| Formula | Symmetry | Functional | Remark | Elastic-constant Debye temperature T$_D$ [K] |
|---|---|---|---|---|
| SnGeTiO$_6$ | P312 | DFT (PBEsol) | - | 639.8 |
| BaCa3O4 | P4/mmm | DFT-LDA | - | 496.0 |
| Ru$_4$Al$_9$In$_3$ | P2/m | PET-OMAD-S (machine-learned potential) | - | 420.2 |
| Ga$_2$Al$_2$PSb$_3$ | R3m | DFT (PBEsol) | - | 287.2 |
| Hf2MoAg | P4/mmm | DFT (PBEsol) | - | 248.2 |
| In$_4$PAs$_3$ | Pm | DFT (PBEsol) | - | 244.9 |
| Si$_5$GeSn$_4$ | R3m | DFT (PBEsol) | - | 330.0 |
| Al$_2$InGaAsSb$_3$ | Amm2 | vdW-DF2 | - | 231.5 |
| MgCd$_3$SeS$_3$ | Amm2 | MACE-MPA-0 (machine-learned potential) | - | 208.3 |
| PdP2 | C2/c | DFT (PBEsol) | - | 432.5 |
| Ge$_3$C | R$\bar{3}$m | GFN1-xTB (tight binding) | - | 312.2 |
| SrInGa | P3m1 | hybrid DFT (HSE06) | doubtful: it relaxed to a cell whose proportions differ from the given one's by over 8% | 243.9 |
| LaZr$_3$ | P$\bar{6}$m2 | DFT (PBEsol) | - | 215.8 |
| CsMg$_4$Bi$_3$ | P4/mmm | DFT (PBEsol) | - | 166.8 |
| BaPdO$_3$ | P6$_3$22 | DFT (PBEsol) | - | 318.4 |
| GaAl$_5$P$_5$Sb | P3m1 | DFT (PBEsol) | - | 426.6 |
| Mg2Ge2PBi2As | C2 | MACE-MPA-0+D3(BJ) (machine-learned potential) | doubtful: it relaxed to a cell whose proportions differ from the given one's by over 8% | 126.2 |
| tetragonal Ag2 Be1 Ge1 Se4 | #82 | DFT (PBEsol) | - | 221.9 |
| HfAuAl | P$\bar{6}$m2 | hybrid DFT (HSE06) | - | 313.7 |
| Ag2La2ON3 | Pm | DFT (r2SCAN) | - | 337.3 |
| Pt2AgIn | P4/mmm | DFT (PBEsol) | - | 265.7 |
| ZrSn2N4 | R3m | DFT (PBEsol) | - | 486.9 |
| CrCdGaF$_6$ | P312 | LDA+U | doubtful: it relaxed to a cell whose proportions differ from the given one's by over 8% | 219.9 |
| Mg2AlNbO6 | R3 | DFT (r2SCAN) | - | 758.9 |
| Ta6Cd3Ag | Amm2 | DFT (PBEsol) | - | 274.4 |
| TeSe$_3$O | P1 | DFT (PBEsol) | - | 177.1 |
| TiCu$_4$Al | Cmmm | DFT (PBEsol) | - | 411.9 |
| LaPtP | P$\bar{6}$m2 | hybrid DFT (HSE06) | - | 292.1 |
| L12 VPd$_3$ | - | DFT (PBEsol) | - | 413.3 |
| Y2Pd4SnSi3 | Amm2 | DFT (PBEsol) | - | 298.9 |
| La$_2$PtTe | R$\bar{3}$m | hybrid DFT (HSE06) | - | 178.2 |
| Sr$_2$ThLi$_2$S$_5$ | C2/m | DFT (PBEsol) | - | 305.1 |